Simulation summary

Crystal & Symmetry & System & Functional & Result \\
\hline
NaLi3Np2Se6 & C2/m & - & r2SCAN meta-GGA & sizes of spin moments (with spin-orbit coupling, Np) 2.82 μB \\
C6H6KLiO7 & P-1 & - & r2SCAN+rVV10 & bulk modulus 30 GPa \\
intermetallic Ca2CuAu3Sn4 & P-4m2 & - & r2SCAN meta-GGA & electrons per atom (filled shells, Cu 3d) 9.8; band centre from the Fermi level (filled shells, Cu 3d) -2.94 eV; electrons per atom (filled shells, Au 5d) 9.7; band centre from the Fermi level (filled shells, Au 5d) -5.16 eV; electrons per atom (filled shells, Sn 5s) 1.6; band centre from the Fermi level (filled shells, Sn 5s) -7.50 eV \\
cesium neptunium vanadium chloride CsNpVCl6 & P312 & recoil-free γ-ray resonance absorption by neptunium-237 & r2SCAN meta-GGA & isomer shift against NpAl2 (Np) 29 mm/s \\
intermetallic V8Pt & I4/mmm & - & r2SCAN meta-GGA & nearest neighbours (V–V) 2.50 Å; nearest neighbours (V–Pt) 2.64 Å \\
lutetium yttrium oxide Lu3Y5O12 & P1 & - & r2SCAN meta-GGA & elastic constant (C45) 9.7 GPa; elastic constant (C46) -0.2 GPa; elastic constant (C56) -0.1 GPa \\
lithium nickel neptunium sulfide LiNiNpS3 & P21/m & - & r2SCAN meta-GGA & volume 21.5 Å³ per atom \\
intermetallic TiNb6Pt & Amm2 & - & r2SCAN meta-GGA & states at the Fermi level 0.96 per eV per atom \\